Calculated properties

Formula & Symmetry & Case & Theory & Remark & Result \\
\hline
La$_2$Zn$_2$O$_5$ & Pnma & interstitial H (H$_{\mathrm{i}}$), in the growth that favours it most & r2SCAN with HSE06 band edges & - & E$_f$(q = +1, E$_F$ = E$_{VBM}$) -0.50 eV; E$_f$(q = -1, E$_F$ = E$_{VBM}$) 3.22 eV \\
TbCuS$_2$ & P2$_1$/c & (0 0 1) surface, half a plane of S termination above Cu, from the bulk band edges & DFT (r2SCAN) & 4f levels left out & IP 5.42 eV \\
Bi$_2$GeS$_4$ & Pnma & (1 0 0) surface, S termination above Ge & r2SCAN+rVV10 & - & calculated E$_g$(surface) 1.07 eV \\
HfNb5C4 & C2/m & (100) surface, ending in Nb2C over HfNbC2 & DFT (r2SCAN) & - & direction-averaged surface stress (tensile positive) 2.1 N/m \\
AgMnO$_4$ & P2$_1$/c & W replacing Mn (WMn) & r2SCAN with HSE06 band edges & - & no. of unpaired e⁻ (charge 0) 1; no. of unpaired e⁻ (charge -1) 0.00 \\
two-layer pseudowollastonite (CaSiO$_3$) & C2/c & interstitial H (H$_{\mathrm{i}}$), in the growth that favours it most & r2SCAN with HSE06 band edges & - & E$_{form}$ (E$_F$ at midgap) 1.07 eV \\
SnPt$_{2}$Tb(0001) & P6$_{3}$/mmc & half a layer of Pt termination above Tb & DFT (r2SCAN) & - & work function Φ 3.57 eV \\
Fe$_7$Co & P4/mmm & (1 0 1) surface, half a plane of Fe termination above 2 Fe and FeCo & DFT (r2SCAN) & - & direction-averaged surface stress (tensile positive) 1.5 N/m \\
HfSiO$_4$ & I4$_1$/amd & P replacing Si adjacent to Ti replacing Hf (PSi–TiHf) & DFT (r2SCAN) & P_Si–Ti_Hf(-5) may not be converged; some electrons of P_Si(-3) may be the host's own & E$_b$ ((P$_{\mathrm{Si}}$-Ti$_{\mathrm{Hf}}$) (q = -5) formed from P$_{\mathrm{Si}}$ (q = -3) + Ti$_{\mathrm{Hf}}$ (q = -2), positive means attraction) -0.67 eV \\
RbMoO3(IO3) & Pna21 & Ta on Mo's site, in equilibrium with the phases into which the crystal would decompose & r2SCAN with HSE06 band edges & - & E$_f$(q = +1, E$_F$ = E$_{VBM}$) 0.33 eV; E$_f$(q = 0, E$_F$ = E$_{VBM}$) 1.51 eV; E$_f$(q = -1, E$_F$ = E$_{VBM}$) 2.98 eV \\
chalcopyrite MgSiAs$_2$ & - & P replacing Si (PSi) & r2SCAN with HSE06 band edges & further charges may be stable & ZPL (h⁺ capture at q = -1) 1.43 eV; E$_{rel}$ (h⁺ capture at q = -1) 1.06 eV; mean phonon energy ħω for hole capture at q = -1 11 meV; lower bound on the Huang–Rhys factor S for hole capture in charge state -1 94.6; crossing-point barrier for nonradiative multiphonon hole capture by the center in charge state -1 0.03 eV \\
Nb$_2$Co$_{21}$B$_6$ & Fm-3m & (1 0 0) surface, half a plane of Nb termination above B & DFT (r2SCAN) & - & atom-projected moment m of the Co atoms closest to the surface 1.83 μB \\
Mg$_3$HgSe$_4$ & P-43m & (1 0 0) surface, Mg (out of MgHg) termination above 2 Se, from the bulk band edges & hybrid DFT (HSE06) & - & IP 6.15 eV \\
Mn$_2$FeWO$_6$ & P1 & - & r2SCAN+U & - & distance between the nearest tungsten and oxygen atoms 1.87 Å; distance between the nearest iron and oxygen atoms 1.99 Å; distance between the nearest manganese and oxygen atoms 2.06 Å \\
Sc(TeO$_3$)F & Pnna & Zr replacing Sc (ZrSc), site 4c at 0.25 0 0.18 & DD-RSH-CAM & - & transition level (+1/−1) above E$_v$ 4.57 eV; transition level (+1/−1) below E$_c$ 1.37 eV \\
AgAuTeSe3 & P21/m & - & r2SCAN+rVV10 with HSE06 band edges & - & n-type doping limit (E$_{CBM}$ − E$_F$) -0.46 eV \\